DFT results

Task: estimate the MACE-MPA-0 (machine-learned potential) result for ZrGeO4 (space group P2_1/c).
Answer: frequency of the lowest Γ-point optical mode (negative values denote imaginary frequencies) 61.66 cm⁻¹

Q: What does MACE-MPA-0 (machine-learned potential) give for Ba4RhAu intermetallic (space group C2/m)?
A: The frequency of the lowest Γ-point optical mode (negative values denote imaginary frequencies) is 35.25 cm⁻¹.

Q: What does MACE-MPA-0 (machine-learned potential) give for NaLuTe2 (sodium lutetium telluride) (space group P6_3/mmc)?
A: The frequency of the lowest Γ-point optical mode (negative values denote imaginary frequencies) is 15.72 cm⁻¹.

Q: What does PET-OMAD-S (machine-learned potential) give for Cu2HgSnS3Se (space group Cm)?
A: The frequency of the lowest Γ-point optical mode (negative values denote imaginary frequencies) is 39.60 cm⁻¹.

Q: What does SevenNet-l3i5 (machine-learned potential) give for Y3Pt2AuIn3 intermetallic (space group P-62m)?
A: The frequency of the lowest Γ-point optical mode (negative values denote imaginary frequencies) is 55.97 cm⁻¹.

Task: estimate the PET-OMat-S+D3(BJ) (machine-learned potential) result for C2H12F6N2Si (space group C2/c).
Answer: frequency of the lowest Γ-point optical mode (negative values denote imaginary frequencies) 39.81 cm⁻¹

Q: What does PBEsol give for GdAgOTe (space group P4/nmm)?
A: The frequency of the lowest Γ-point optical mode (negative values denote imaginary frequencies) is 44.25 cm⁻¹.

Q: What does PBEsol give for Co15AgSn4 intermetallic (space group P4/mmm)?
A: The frequency of the lowest Γ-point optical mode (negative values denote imaginary frequencies) is 52.92 cm⁻¹.

Task: estimate the PET-OMat-S (machine-learned potential) result for Ir3Ni2Cu intermetallic (space group P3m1).
Answer: frequency of the lowest Γ-point optical mode (negative values denote imaginary frequencies) 47.16 cm⁻¹

Q: What does PET-MAD-S 1.6 (machine-learned potential) give for Al5P3As2 (space group C2)?
A: The frequency of the lowest Γ-point optical mode (negative values denote imaginary frequencies) is 132.0 cm⁻¹.

Q: What does SevenNet-l3i5+D3(BJ) (machine-learned potential) give for C6HI2N3O6 (space group C2)?
A: The frequency of the lowest Γ-point optical mode (negative values denote imaginary frequencies) is 28.41 cm⁻¹.

Q: What does r²SCAN+D3(BJ) give for C6H8O2 (space group C2/c)?
A: The frequency of the lowest Γ-point optical mode (negative values denote imaginary frequencies) is 39.98 cm⁻¹.

Task: estimate the PBEsol result for Fe3Co2 intermetallic (space group C2/c).
Answer: frequency of the lowest Γ-point optical mode (negative values denote imaginary frequencies) 175.8 cm⁻¹

Q: What does PET-MAD-S 1.6 (machine-learned potential) give for Ag3PtGa3Ge2 (silver platinum gallium germanide) (space group P-62m)?
A: The frequency of the lowest Γ-point optical mode (negative values denote imaginary frequencies) is 23.39 cm⁻¹.

Task: estimate the rev-vdW-DF2 result for Ga2TeSe (space group P3m1).
Answer: frequency of the lowest Γ-point optical mode (negative values denote imaginary frequencies) 22.27 cm⁻¹

Q: What does MACE-MPA-0 (machine-learned potential) give for DyNi2Pb intermetallic (space group Fm-3m)?
A: The frequency of the lowest Γ-point optical mode (negative values denote imaginary frequencies) is 58.84 cm⁻¹.